Calculated properties

compound; case; theory; remark; mean polar off-centring of titanium along the a axis [Å]; b component of the average Ti polar displacement [Å]; mean polar displacement Δ_Ti along c [Å]
perovskite SrTiO3 with 1 Ti replaced by Sc and 1 O by F in a supercell of 8 formula units; stress-free monoclinic Cm phase, most stable ordering found, pseudocubic frame with a ≤ b ≤ c; r²SCAN+rVV10; "not checked against measurements; omits the quantum motion that keeps real SrTiO3 non-polar; includes local shifts around the defects"; 0.029; 0.029; 0.088
(001)-oriented TiO2/HfO2 superlattice in the rutile structure; 1 and 1 cation planes in turn, stress-free, space group Cmm2, the ideal rutile cell's axes a ≤ b; LDA; "not checked against measurements; undoped rutile TiO2 comes out much too soft"; 0.000; 0.000; 0.195
perovskite SrTiO3 with 3 Ba for Sr in 4 formula units; lowest arrangement found, (111) film at +2% biaxial strain, space group Pm, pseudocubic axes a ≤ b ≤ c; LDA; "not checked against measurements; for one orientation of the dopants; omits the quantum motion that keeps real SrTiO3 non-polar; includes local shifts around the defects"; 0.105; 0.098; 0.098
perovskite SrTiO3 with 5 Sn for Ti in 8 formula units; one quasi-random cell, stress-free, space group P1, pseudocubic axes a ≤ b ≤ c; PBEsol; "not checked against measurements; omits the quantum motion that keeps real SrTiO3 non-polar; includes local shifts around the defects"; 0.068; 0.065; 0.000
SrTiO3 with the perovskite structure; (111) film clamped to the lattice of SrNbO3, space group Cc, pseudocubic axes a ≤ b ≤ c; PBEsol; "not checked against measurements; omits the quantum motion that keeps real SrTiO3 non-polar"; 0.124; 0.098; 0.097
8-formula-unit CaTiO3 perovskite supercell with 1 Sn substituted for Ti; stress-free, space group P1, pseudocubic axes a ≤ b ≤ c; r²SCAN+rVV10; "not checked against measurements; functionals disagree on how polar it is; includes local shifts around the defects"; 0.000; 0.029; 0.032
r-TiO2 (rutile phase); (100) film strained 25% of the way to the lattice of SnO2, space group Pnn2, the ideal rutile cell's axes; LDA; "not checked against measurements; functionals disagree on how polar it is; undoped rutile TiO2 comes out much too soft"; 0.000; 0.000; 0.050
layered perovskite Sr3Ti2O7 (Ruddlesden-Popper type) with Ca occupying 2 of the Sr sites in every 2 formula units; lowest arrangement found, stress-free, space group Cc, the ideal Ruddlesden-Popper cell's axes a ≤ b; r²SCAN+rVV10; "not checked against measurements; includes local shifts around the defects"; 0.033; 0.033; 0.009
Ruddlesden-Popper Sr2TiO4 with 1 Ca for Sr in 4 formula units; stress-free, space group Cm, the ideal Ruddlesden-Popper cell's axes a ≤ b; r²SCAN+rVV10; "not checked against measurements; includes local shifts around the defects"; 0.000; 0.022; 0.006
CaTiO3 with the perovskite structure; (111) film at +2% biaxial strain, space group Pc, pseudocubic axes a ≤ b ≤ c; LDA; not checked against measurements; 0.017; 0.017; 0.045
rutile TiO2 with 2 Ti replaced by Al and 1 oxygen vacancy in a supercell of 8 formula units; (110) film with in-plane lattice fixed to MoO2, most favorable arrangement found, P1 symmetry, a ≤ b in the ideal rutile frame; PBEsol; "not checked against measurements; undoped rutile TiO2 comes out much too soft; includes local shifts around the defects"; 0.013; 0.018; 0.022
a (001) superlattice of perovskite SrTiO3 and BaZrO3; 2 and 2 cation planes in turn, stress-free, space group Pc, pseudocubic axes a ≤ b; LDA; "not checked against measurements; omits the quantum motion that keeps real SrTiO3 non-polar"; 0.145; 0.145; 0.047
anatase-phase TiO2 in which 1 Ca and 2 Ta replace Ti atoms in a cell of 8 formula units; lowest-energy configuration found, zero stress, space group P1, axes of the ideal anatase cell with a ≤ b; r²SCAN+rVV10; "not checked against measurements; includes local shifts around the defects"; 0.010; 0.029; 0.079
rutile TiO2 supercell (8 formula units) with 2 Sn substituting for Ti; one special quasirandom structure, relaxed to zero stress, P1, a ≤ b in the ideal rutile setting; r²SCAN+rVV10; "not checked against measurements; functionals disagree on how polar it is; undoped rutile TiO2 comes out much too soft; includes local shifts around the defects"; 0.005; 0.047; 0.009
perovskite SrTiO3 with 1 La and 1 Na both substituting for Sr per 8 formula units; stress-free C2 cell, most stable ordering found, pseudocubic frame with a ≤ b ≤ c; PBEsol; "not checked against measurements; functionals disagree on whether it's polar; omits the quantum motion that keeps real SrTiO3 non-polar; includes local shifts around the defects"; 0.046; 0.046; 0.000
TiO2 in the anatase structure with Ti-site substitution of 4 Hf per 8 f.u.; SG P21, 1 SQS cell, unstressed, ideal-anatase axes a ≤ b; PBEsol; "not checked against measurements; includes local shifts around the defects"; 0.034; 0.034; 0.000